Computed values

| formula | symmetry | functional | result |
|---|---|---|---|
| NaBiCu2O4 | P4/nmm | r²SCAN+U | 6s-projected electron count per Bi site in the occupied bands 1.6; occupied Bi 6s band center relative to the valence band maximum -8.70 eV; 6p-projected electron count per Bi site in the occupied bands 1.6; occupied Bi 6p band center relative to the valence band maximum -3.42 eV; 3d-projected electron count per Cu site in the occupied bands 9.2; occupied Cu 3d band center relative to the valence band maximum -3.91 eV |
| hexagonal ordered Ba$_{0.5}$Sr$_{0.5}$Pd$_2$Sn | #187 | r²SCAN | 5p-projected electron count per Sn site in the occupied bands 3.1; barycentre of the filled part of the Sn 5p band referenced to the Fermi energy -2.73 eV |
| TlCu3Te3 | R-3 | r²SCAN+rVV10 | 6s-projected electron count per Tl site in the occupied bands 1.8; barycentre of the filled part of the Tl 6s band referenced to the Fermi energy -5.35 eV; 6p-projected electron count per Tl site in the occupied bands 1.2; 3d-projected electron count per Cu site in the occupied bands 9.7; barycentre of the filled part of the Cu 3d band referenced to the Fermi energy -2.77 eV; 5s-projected electron count per Te site in the occupied bands 1.8 |
| Y5Pd4Pt | P4/mmm | r²SCAN | 4d-projected electron count per Y site in the occupied bands 2.0; barycentre of the filled part of the Y 4d band referenced to the Fermi energy -2.58 eV; 4d-projected electron count per Pd site in the occupied bands 9.3; barycentre of the filled part of the Pd 4d band referenced to the Fermi energy -3.42 eV; 5d-projected electron count per Pt site in the occupied bands 9.0; barycentre of the filled part of the Pt 5d band referenced to the Fermi energy -3.56 eV |
| orthorhombic VWMo intermetallic | #38 | r²SCAN | 3d-projected electron count per V site in the occupied bands 3.9; barycentre of the filled part of the V 3d band referenced to the Fermi energy -1.63 eV; 5d-projected electron count per W site in the occupied bands 5.0; barycentre of the filled part of the W 5d band referenced to the Fermi energy -2.56 eV; 4d-projected electron count per Mo site in the occupied bands 5.3; barycentre of the filled part of the Mo 4d band referenced to the Fermi energy -2.56 eV |
| Li5TcO5 | C2/m | r²SCAN | 4d-projected electron count per Tc site in the occupied bands 4.6; occupied Tc 4d band center relative to the valence band maximum -4.57 eV; 2p-projected electron count per O site in the occupied bands 5.2; occupied O 2p band center relative to the valence band maximum -3.62 eV |
| Ga2V3O8 | C2/c | r²SCAN+U | 4s-projected electron count per Ga site in the occupied bands 0.5; occupied Ga 4s band center relative to the valence band maximum -7.66 eV; 4p-projected electron count per Ga site in the occupied bands 0.7; occupied Ga 4p band center relative to the valence band maximum -5.71 eV; 3d-projected electron count per V site in the occupied bands 3.0; occupied V 3d band center relative to the valence band maximum -3.02 eV |
| rhombohedral RbBi(SO$_4$)$_2$ | #148 | r²SCAN | 3p-projected electron count per S site in the occupied bands 1.2; occupied S 3p band center relative to the valence band maximum -6.08 eV; 2p-projected electron count per O site in the occupied bands 4.9; occupied O 2p band center relative to the valence band maximum -2.91 eV |